First-principles data

Formula & Symmetry & Theory & Atomic volume [Å³ per atom] \\
\hline
Ca$_4$GeSe$_5$ & No. 11 & r2SCAN+rVV10 & 25.3 \\
NaCuS & No. 194 & r²SCAN & 17.7 \\
HfTaN & No. 129 & r²SCAN & 14.1 \\
barium pyroborate (Ba$_2$B$_2$O$_5$) & No. 2 & r²SCAN & 15.8 \\